{"formula": "BiRuBr", "sg": "P63/m", "xc": "DFT (PBE)", "crystal density [g/cc]": 7.23, "decomposition energy ΔEd (compound minus competing phases) [meV atom⁻¹]": 307, "cohesive energy [eV/atom]": 3.60, "D(EF) [per eV per atom]": 1.01}
{"formula": "Tl3GaF6", "sg": "C2/m", "xc": "r2SCAN+rVV10", "crystal density [g/cc]": 7.71, "decomposition energy ΔEd (compound minus competing phases) [meV atom⁻¹]": -26, "cohesive energy [eV/atom]": 3.92}
{"formula": "MoB2 (molybdenum diboride)", "sg": "P-6m2", "xc": "r2SCAN meta-GGA", "crystal density [g/cc]": 7.19, "decomposition energy ΔEd (compound minus competing phases) [meV atom⁻¹]": 36, "cohesive energy [eV/atom]": 6.42, "D(EF) [per eV per atom]": 0.25, "experiment": "MoB2 (hexagonal, P6/mmm): density = 7.8 g/cm³; MoB2 (phase not stated): cohesive energy = 446.1 kcal/mol, or 6.448 eV per atom (derived from the formation enthalpy)"}
{"formula": "Ca2AsI", "sg": "R-3m", "case": "treated as non-magnetic", "xc": "r2SCAN meta-GGA", "crystal density [g/cc]": 3.77, "cohesive energy [eV/atom]": 3.72}